Simulation summary

formula, case, functional, remark, result
"Si–N bond-breaking reaction with two HF in aqueous etching of SiCN, modeled by the Si(CH3)2(NH2)-NHSiH3 cluster", associative route in 1 M pre-associated etchant with 3 extra explicit solvent waters, B3LYP-D4/C-PCM, this method missed its lab check; ωB97M-V's Si-N barriers are far below those from measured etch rates, "Gibbs free energy rise ΔG (25 °C, between the two barrier-defining points of ωB97M-V) 40.0 kJ mol⁻¹"
monoclinic (P21/c) HfO2 with N on 1.56% of the anion sites and H on 1.56% of the anion sites, "stress-free, Hf32O62NH cell", r²SCAN+rVV10, not checked against measurements, shortest cell edge in the pseudocubic setting 5.096 angstrom; bpc (apc ≤ bpc ≤ cpc) 5.176 angstrom; length of the longest pseudocubic cell edge 5.269 angstrom
AlP (F-43m) with Zn on 1.56% of the Al sites (3.8×10²⁰ cm⁻³), "periodic array of neutral dopants, at the undoped r2SCAN lattice, no spin-orbit coupling", r²SCAN, not checked against measurements, hole Fermi energy measured down from the top of the valence band 0.077 eV; height of the conduction-band minimum (CBM) above the Fermi energy 1.950 eV
(V_O + N) complex near the interface of an amorphous Al2O3 layer on SnO(001), "depth in SnO = 2.7 Å, relative to interface 1", r²SCAN+rVV10, one site in one model; includes a wider rearrangement of the stack; a lower state of another sort isn't counted; not checked against measurements, "binding energy with respect to free atomic nitrogen (positive if favorable) for a Fermi level at the SnO valence band edge 4.36 eV; Eb vs. free N atom (EF = Ev + Eg/2 in SnO, > 0 if bound) 4.36 eV; Eb vs. free N atom (EF = Ec of SnO, > 0 if bound) 4.36 eV"